First-principles data

- α-alumina, vacancy–Ca complex (VO–CaAl), charge +2, spin 1/2, about C1 symmetry, nucleus: O with 3 Al at 1.84 to 1.91 Å and 1 Ca at 2.33 Å, 2.67 Å from the atom with the most spin: r2SCAN on HSE06 geometries quadrupole coupling eQVzz/h of ¹⁷O 2.80 MHz, net spin on the atom (in its Voronoi cell) 0.031 electrons
- polar orthorhombic hafnium oxide (Pca2_1), Lu incorporated on the Hf sublattice (LuHf), charge +1, spin 1, about C1 symmetry, nucleus: O with 2 Hf at 2.12 to 2.16 Å, 1 Lu at 2.35 Å and 1 O at 2.36 Å, with the most spin: r2SCAN on HSE06 geometries (remark: a lower, rearranged state exists; the electron may be partly the host's own) quadrupole coupling eQVzz/h of ¹⁷O -8.81 MHz, net spin on the atom (in its Voronoi cell) 0.548 electrons